Ca₂La₂AlGa₃Si₄ (Cm) / r²SCAN+SOC (remark: doubtful: it includes the strain energy of another functional's geometry) / E_mix (ref. CaLaAl₂Si₂ and CaLaGa₂Si₂, both P-3m1): 1.065 meV/atom